GeSiO4 (P21), on the lattice of SnSiO4; PBE; calculated E_gap: 4.1 eV
ordered ZnTe0.25Se0.25S0.5 (Cm); revPBE; m_e*: 0.13 m_0
Cu4TiS4 (I-42m), at 10 GPa; MACE-MPA-0 (machine-learned potential); atomic volume: 16 Å3/atom
CuCoAl2 (P4/mmm); PET-OMat-S (machine-learned potential); lowest q = 0 optical phonon frequency ν_opt (minus sign if imaginary): 101.2 1/cm
RbCdF3 (Pm-3m), -1.5% biaxial strain in the (110) plane; PBE; E_strain: 2.654 meV/atom; mean in-plane stress σ_∥ (positive = tensile): -1.359 GPa
CrGeO3 (R-3); LAK; net magnetic moment μ: 0.0 μB per atom
cubic GaSb; PBEsol; a-axis lattice constant: 6.116 Å; crystal density: 5.559 g/cm^3; nearest-neighbor distance averaged over all atoms: 2.648 Å [measured: a = 6.095 Å (298 K), density 5.619 g/cm³ (single crystal, 293 K)]
PbVNSb (P3m1); PBE; average DOS within approximately ±0.2 eV of the Fermi level: 0.568 states/eV per atom; Fermi velocity averaged over the Fermi surface: 5.954 10⁵ m/s; spin polarization around the Fermi energy: 21.33 %; highest spin moment of any atom: 1.272 μ_B
berlinite AlPO4, +2% biaxial strain in the (0001) plane, other dimensions held; HSE06@PBE; calculated smallest direct gap: 7.384 eV
Ta3NbO10 (Pmm2), +1.5% biaxial strain in the (001) plane; GLLB-SC; m_e*: 0.77 m_0
Pt2CuAl (P4/mmm); PET-OMAD-S (machine-learned potential); atomic volume: 14 Å3/atom
ordered NaGaSe1.5Te0.5 (P3m1); PBE+D3(BJ); average DOS within approximately ±0.2 eV of the Fermi level: 0.201 states/eV per atom
ordered AlTe0.25Se0.5S0.25 (P3m1), +1.5% biaxial strain in the (0001) plane; PBE+D3(BJ); lattice strain Δd/d_0 of the (0001) planes: -0.880 %
ordered Ba0.5Sr0.5TiO3 (Amm2), -1.5% uniaxial strain along [001]; PBEsol (remark: without LO-TO splitting); top zone-centre optical mode: 708 1/cm
Mg6ZnO7 (R-3m), -1% uniaxial strain along [11-20]; PBEsol; calculated E_gap: 3.5 eV
ordered Ga0.75Al0.25As0.25P0.5Sb0.25 (Aem2); HSE06@PBE; calculated E_gap: 1.1 eV
Co3Ag2Cu (P3m1), +1.6% biaxial strain in the (0001) plane; PBE; atomic volume: 14 Å3/atom
Sn5C (P3m1); PBEsol; crystal density: 5.954 g/cm^3; nearest-neighbor distance averaged over all atoms: 2.519 Å; a-axis lattice constant: 4.235 Å; c lattice constant: 10.87 Å; average distance from the Sn site to the atoms in its nearest-neighbour shell: 2.690 Å
LaCrGe2 (Cmcm), +2.25% shear strain between [100] and [001]; PBEsol; net magnetic moment μ: 0.8 μB per atom
CsKSnCl6 (F-43m), -0.8% uniaxial strain along [001]; WC; m_e*: 0.61 m_0
Y3Pt2Ga9 (Immm), +0.5% biaxial strain in the (100) plane; PBEsol; average DOS within approximately ±0.4 eV of the Fermi level: 0.333 states/eV per atom
InGaZnO4 (R3m); PBE+U (remark: doubtful); harmonic mean of the directional hole effective masses: 1.332 m_0
Pt3CuAl4 (R3); TPSS; average DOS within approximately ±0.2 eV of the Fermi level: 0.236 states/eV per atom
ordered MoS0.5Se1.5, two-dimensional (2D) nanosheet; HSE06; calculated smallest direct gap: 1.924 eV